DFT results

[r2SCAN+rVV10] Nb(110) + 13.0 O/nm² (adsorbed on the bare surface), A = 0.92 nm² per surface cell: avg. Bader partial charge prior to modification, surface Nb binding 1 added O = 0.05 e, ⟨q_Bader⟩ after modification, surface Nb coordinated by 1 added O = 0.23 e, starting mean length of the surviving Nb–Nb back bonds at surface Nb to which 1 added O will be bonded = 2.844 Å, mean d(Nb–Nb) of intact back bonds, post-modification, surface Nb with 1 added O = 2.918 Å
[r2SCAN+rVV10] α-quartz SiO2(10-10) with 7.6 vicinal silanols per nm², after adsorbing 0.8 HF per nm², A = 1.31 nm² per surface cell: mean Bader charge before the modification, lifted surface O bonded to 1 H of the added atoms = -1.46 e, ⟨q_Bader⟩ after modification, lifted surface O bonded to 1 added H = -1.19 e
[r2SCAN+rVV10] initially bare hexagonal La2O3(0001), after adsorbing 7.5 HF per nm², 1.20 nm² cell (remark: a rebuilt layer, which a real surface needn't reach): mean Bader charge before the modification, lifted surface O bonded to 1 H of the added atoms = -1.43 e, ⟨q_Bader⟩ after modification, lifted surface O bonded to 1 added H = -1.32 e, mean d(O–La) of intact back bonds before modification (lifted surface O bearing 1 added H) = 2.720 Å, average length of the intact O–La back bonds after surface modification (lifted surface O bonded to 1 added H) = 2.636 Å
[r2SCAN+rVV10] initially bare CoSi2(111), ending in a Si-Co-Si trilayer, after adsorbing 16.4 O per nm², 1.10 nm² cell (remark: a rebuilt layer, which a real surface needn't reach; the slab may be too thin): avg. Bader partial charge prior to modification, surface Si binding 1 added O = 0.57 e, ⟨q_Bader⟩ after modification, surface Si coordinated by 1 added O = 1.26 e, mean d(Si–Co) of intact back bonds, pre-modification, surface Si receiving 1 added O = 2.302 Å, mean interatomic distance along intact Si–Co back bonds in the modified surface, for surface Si binding 1 added O = 2.311 Å
[r2SCAN+rVV10] initially adsorbate-free monoclinic WO3(001) after uptake of 5.5 HF per nm², A = 1.08 nm² per surface cell: avg. Bader partial charge prior to modification, surface W binding 1 added F = 3.12 e, ⟨q_Bader⟩ after modification, surface W coordinated by 1 added F = 3.22 e, mean d(W–O) of intact back bonds, pre-modification, surface W receiving 1 added F = 1.903 Å, mean interatomic distance along intact W–O back bonds in the modified surface, for surface W binding 1 added F = 1.898 Å
[r2SCAN+rVV10] O-adsorbed GaAs(110) (θ = 8.9 O/nm², initially adsorbate-free surface), A = 1.35 nm² per surface cell (remark: a rebuilt layer, which a real surface needn't reach): mean Bader charge before the modification, lifted surface As bonded to 2 O of the added atoms = -0.63 e, ⟨q_Bader⟩ after modification, lifted surface As bonded to 2 added O = 1.52 e
[r2SCAN+rVV10] rearranged, initially bare monoclinic ZrO2(001) surface at an adsorbed HCl coverage of 2.8 nm⁻², A = 1.07 nm² per surface cell (remark: a rebuilt layer, which a real surface needn't reach): avg. Bader partial charge prior to modification, surface Zr binding 1 added Cl = 2.61 e, ⟨q_Bader⟩ after modification, surface Zr coordinated by 1 added Cl = 2.63 e, mean d(Zr–O) of intact back bonds, pre-modification, surface Zr receiving 1 added Cl = 2.102 Å, mean interatomic distance along intact Zr–O back bonds in the modified surface, for surface Zr binding 1 added Cl = 2.131 Å
[r2SCAN+rVV10] Br-adsorbed InP(110) (θ = 16.3 Br/nm², initially adsorbate-free surface), A = 1.47 nm² per surface cell (remark: a lower structure may exist; a rebuilt layer, which a real surface needn't reach): mean Bader charge before the modification, lifted surface In bonded to 3 Br of the added atoms = 0.89 e, ⟨q_Bader⟩ after modification, lifted surface In bonded to 3 added Br = 1.28 e, mean d(In–P) of intact back bonds before modification (lifted surface In bearing 3 added Br) = 2.539 Å, average length of the intact In–P back bonds after surface modification (lifted surface In bonded to 3 added Br) = 2.715 Å
[r2SCAN+rVV10] a-TiO2(001) (a = anatase), initially bare, with 3.1 O per nm² each replaced by 2 Br, A = 1.28 nm² per surface cell (remark: a rebuilt layer, which a real surface needn't reach; the starting surface has a lower form): avg. Bader partial charge prior to modification, surface Ti binding 1 added Br = 2.31 e, ⟨q_Bader⟩ after modification, surface Ti coordinated by 1 added Br = 2.26 e, mean d(Ti–O) of intact back bonds, pre-modification, surface Ti receiving 1 added Br = 1.925 Å, mean interatomic distance along intact Ti–O back bonds in the modified surface, for surface Ti binding 1 added Br = 1.914 Å
[r2SCAN+rVV10] initially bare tetragonal SrTiO3(001), SrO-ended, after replacing 7.4 O per nm² by S, A = 1.21 nm² per surface cell (remark: a rebuilt layer, which a real surface needn't reach): avg. Bader partial charge prior to modification, surface Sr binding 4 added S = 1.61 e, ⟨q_Bader⟩ after modification, surface Sr coordinated by 4 added S = 1.52 e, mean d(Sr–O) of intact back bonds, pre-modification, surface Sr receiving 4 added S = 2.623 Å, mean interatomic distance along intact Sr–O back bonds in the modified surface, for surface Sr binding 4 added S = 2.753 Å
[r2SCAN+rVV10] 4H-SiC(000-1) with a full H monolayer on the surface C atoms, after 12.2 nm⁻² of the H have been replaced by I, A = 0.98 nm² per surface cell (remark: a rebuilt layer, which a real surface needn't reach; on the hexagonally stacked one of this polytype's two terraces): avg. Bader partial charge prior to modification, surface C binding 1 added I = -2.89 e, ⟨q_Bader⟩ after modification, surface C coordinated by 1 added I = -2.12 e, mean d(C–Si) of intact back bonds, pre-modification, surface C receiving 1 added I = 1.884 Å, mean interatomic distance along intact C–Si back bonds in the modified surface, for surface C binding 1 added I = 1.912 Å
[r2SCAN+rVV10] O/Si0.5Ge0.5(100)-p(2×2) (buckled dimers) at 19.6 O nm⁻², from the clean surface, A = 1.23 nm² per surface cell (remark: a rebuilt layer, which a real surface needn't reach; one random arrangement of the alloy): mean Bader charge before the modification, lifted surface Si bonded to 4 O of the added atoms = -0.01 e, ⟨q_Bader⟩ after modification, lifted surface Si bonded to 4 added O = 3.34 e
[r2SCAN+rVV10] N-adsorbed NiAl(110) (θ = 8.7 N/nm², initially adsorbate-free surface), A = 0.92 nm² per surface cell (remark: a rebuilt layer, which a real surface needn't reach): avg. Bader partial charge prior to modification, surface Al binding 2 added N = 1.51 e, ⟨q_Bader⟩ after modification, surface Al coordinated by 2 added N = 2.15 e, mean d(Al–Ni) of intact back bonds, pre-modification, surface Al receiving 2 added N = 2.515 Å, mean interatomic distance along intact Al–Ni back bonds in the modified surface, for surface Al binding 2 added N = 2.546 Å
[r2SCAN+rVV10] initially pristine α-Al2O3(1-102) after substitution of 2 Br for each of 4.1 O atoms per nm², A = 1.22 nm² per surface cell (remark: a rebuilt layer, which a real surface needn't reach): mean Bader charge before the modification, lifted surface Al bonded to 2 Br of the added atoms = 2.58 e, ⟨q_Bader⟩ after modification, lifted surface Al bonded to 2 added Br = 2.50 e
[r2SCAN+rVV10] Ge(110), each top Ge atom capped by one H, after adsorption of 4.4 H nm⁻², A = 1.36 nm² per surface cell (remark: a rebuilt layer, which a real surface needn't reach): avg. Bader partial charge prior to modification, surface Ge binding 1 added H = 0.10 e, ⟨q_Bader⟩ after modification, surface Ge coordinated by 1 added H = 0.41 e, starting mean length of the surviving Ge–Ge back bonds at surface Ge to which 1 added H will be bonded = 2.443 Å, mean d(Ge–Ge) of intact back bonds, post-modification, surface Ge with 1 added H = 2.434 Å
[r2SCAN+rVV10] Mo(211) + 6.2 S/nm² (adsorbed on the bare surface), A = 0.97 nm² per surface cell (remark: r2SCAN+rVV10's magnetism here may be an artefact): avg. Bader partial charge prior to modification, surface Mo binding 1 added S = -0.03 e, ⟨q_Bader⟩ after modification, surface Mo coordinated by 1 added S = 0.28 e, starting mean length of the surviving Mo–Mo back bonds at surface Mo to which 1 added S will be bonded = 2.685 Å, mean d(Mo–Mo) of intact back bonds, post-modification, surface Mo with 1 added S = 2.697 Å
[r2SCAN+rVV10] HBr-adsorbed Cu2O(111) (surface density 7.3 HBr nm⁻², no preadsorbed species), A = 1.24 nm² per surface cell (remark: a rebuilt layer, which a real surface needn't reach): mean Bader charge before the modification, lifted surface Cu bonded to 3 Br of the added atoms = 0.53 e, ⟨q_Bader⟩ after modification, lifted surface Cu bonded to 3 added Br = 0.53 e, mean d(Cu–O) of intact back bonds before modification (lifted surface Cu bearing 3 added Br) = 1.802 Å, average length of the intact Cu–O back bonds after surface modification (lifted surface Cu bonded to 3 added Br) = 2.127 Å
[r2SCAN+rVV10] ZrN(100), bare before modification, with each of 9.5 N per nm² replaced by 2 O, A = 0.84 nm² per surface cell (remark: a rebuilt layer, which a real surface needn't reach; the slab may be too thin): avg. Bader partial charge prior to modification, surface Zr binding 1 added O = 1.92 e, ⟨q_Bader⟩ after modification, surface Zr coordinated by 1 added O = 2.03 e, mean d(Zr–N) of intact back bonds, pre-modification, surface Zr receiving 1 added O = 2.289 Å, mean interatomic distance along intact Zr–N back bonds in the modified surface, for surface Zr binding 1 added O = 2.287 Å
[r2SCAN+rVV10] initially bare rutile-phase SnO2(110) with O replaced by F (2 F per O) at an areal density of 4.7 O nm⁻², A = 1.29 nm² per surface cell (remark: sensitive to the slab's thickness): avg. Bader partial charge prior to modification, surface Sn binding 1 added F = 2.53 e, ⟨q_Bader⟩ after modification, surface Sn coordinated by 1 added F = 2.65 e, mean d(Sn–O) of intact back bonds, pre-modification, surface Sn receiving 1 added F = 2.035 Å, mean interatomic distance along intact Sn–O back bonds in the modified surface, for surface Sn binding 1 added F = 2.090 Å
[r2SCAN+rVV10] a rearranged form of bare β-Si3N4(0001), after adsorbing 9.3 Cl per nm², 1.50 nm² cell (remark: a rebuilt layer, which a real surface needn't reach): mean Bader charge before the modification, lifted surface Si bonded to 2 Cl of the added atoms = 3.05 e, ⟨q_Bader⟩ after modification, lifted surface Si bonded to 2 added Cl = 3.11 e, mean d(Si–N) of intact back bonds before modification (lifted surface Si bearing 2 added Cl) = 1.661 Å, average length of the intact Si–N back bonds after surface modification (lifted surface Si bonded to 2 added Cl) = 1.750 Å
[r2SCAN+rVV10] amorphous Si2N2O with 1.7 NH2, 3.4 OH and 3.4 NH per nm², after replacing 3.4 OH per nm² by Br, A = 1.18 nm² per surface cell (remark: one patch of a glass that a learned potential made; the starting surface has a lower form): avg. Bader partial charge prior to modification, surface Si binding 1 added Br = 3.27 e, ⟨q_Bader⟩ after modification, surface Si coordinated by 1 added Br = 3.15 e, mean length of the intact back bonds to N, O before the modification (surface Si bonded to 1 Br of the added atoms) = 1.709 Å, mean length of the intact back bonds to N, O after the modification (surface Si bonded to 1 Br of the added atoms) = 1.698 Å
[r2SCAN+rVV10] Ta(110) + 4.3 O/nm² (adsorbed on the bare surface), A = 0.92 nm² per surface cell: avg. Bader partial charge prior to modification, surface Ta binding 1 added O = -0.12 e, ⟨q_Bader⟩ after modification, surface Ta coordinated by 1 added O = 0.22 e, starting mean length of the surviving Ta–Ta back bonds at surface Ta to which 1 added O will be bonded = 2.825 Å, mean d(Ta–Ta) of intact back bonds, post-modification, surface Ta with 1 added O = 2.829 Å
[r2SCAN+rVV10] fluorinated MgO(111) with 13.1 bridging F per nm² and 8.7 adsorbed HF per nm², A = 0.92 nm² per surface cell (remark: a rebuilt layer, which a real surface needn't reach): mean Bader charge before the modification, lifted surface Mg bonded to 1 F of the added atoms = 1.76 e, ⟨q_Bader⟩ after modification, lifted surface Mg bonded to 1 added F = 1.78 e, mean length of the intact back bonds to F, O before the modification (lifted surface Mg bonded to 1 F of the added atoms) = 2.009 Å, mean length of the intact back bonds to F, O after the modification (lifted surface Mg bonded to 1 F of the added atoms) = 2.027 Å